Computed values

Task: estimate the HSE06 result for a (110)-oriented surface of orthorhombic TiVO4 [Pmma, no. 51] (thickness t = 5.3 Å).
Answer: largest spin moment on one atom 1.423 μB

Task: estimate the MS-PBEl result for orthorhombic perovskite CaRuO3.
Answer: density of states within about 0.4 eV of the Fermi level 0.781 states/eV per atom

Task: estimate the r2SCAN result for Sr4Pd2Au [R-3m].
Answer: density of states within about 0.4 eV of the Fermi level 0.542 states/eV per atom

Task: estimate the SCAN+rVV10 result for a neutral Cl vacancy (3-fold site) in orthorhombic Y2NCl3 [Pbcn, no. 60] (24-atom cell, μi = μi(pure element)) (remark: doubtful: it includes the strain energy of another functional's geometry).
Answer: defect formation energy 4.78 eV

Task: estimate the PET-OMat-S (machine-learned potential) result for a Se dopant on a S site (site 1 of 2) in triclinic Zr6B2CS3 [P-1, no. 2] (1 out of 9).
Answer: substitution energy 0.72 eV

Q: What does r2SCAN+SOC give for orthorhombic SrCa3Rh2Ag2N2 [Fmmm, no. 69]?
A: The calculated band gap is 0.00 eV.

Task: estimate the PET-MAD-S 1.6+D3(BJ) (machine-learned potential) result for chalcopyrite CdGeP2.
Answer: shear modulus (Hill average) 34.77 GPa, Young's modulus (Hill average) 89.92 GPa, elastic constant C11 107.7 GPa, elastic constant C12 57.81 GPa, elastic constant C13 57.98 GPa and elastic constant C33 91.49 GPa

Task: estimate the HISS+SOC result for a (010)-oriented surface of monoclinic ordered InP0.5Sb0.5 [Cm, no. 8] (thickness t = 6.6 Å).
Answer: electron affinity 4.39 eV

Task: estimate the HSE06 result for a neutral Ga vacancy (site 5 of 7) in monoclinic Ga7P2As5 [Cm, no. 8] (28 atoms per supercell).
Answer: calculated widest gap near the Fermi level 1.252 eV and calculated gap between filled and empty levels 0.000 eV

Q: What does r2SCAN give for a neutral Sc vacancy in ScPd5Te [P4/mmm] (28-atom cell)?
A: The mean outward shift of the defect site's first shell of neighbours is -0.031 Å and the largest shift of a host atom is 0.048 Å.

Q: What does r2SCAN+D3(BJ) give for triclinic PtInF6 [P-1, no. 2] (remark: doubtful: the average over energy may be far from the value at the Fermi level itself, and can even change the other way)?
A: The density of states within about 0.4 eV of the Fermi level is 0.338 states/eV per atom.

Q: What does HSE06 give for an As dopant on a Te site (site 4 of 4) in trigonal HgZn7S4Te4 [P3m1, no. 156] (1 out of 12)?
A: The calculated widest gap near the Fermi level is 0.269 eV and the calculated gap between filled and empty levels is 0.000 eV.

Task: estimate the MACE-MPA-0 (machine-learned potential) result for rhombohedral BaAu2Sn [R-3m, no. 166] (remark: without LO-TO splitting).
Answer: top optical phonon 114 cm⁻¹

Q: What does AM05 give for Br at a substitutional site in Si (1 out of 54) (remark: doubtful: it includes the strain energy of another functional's geometry)?
A: The substitution energy is 2.37 eV.

Task: estimate the r2SCAN result for a (001)-oriented surface of orthorhombic BaIrAs2 [Cmcm, no. 63] (thickness t = 9.0 Å).
Answer: surface energy 0.67 J/m²

Task: estimate the PBEsol result for KLuO2 [P63/mmc].
Answer: energy of formation -2.81 eV per atom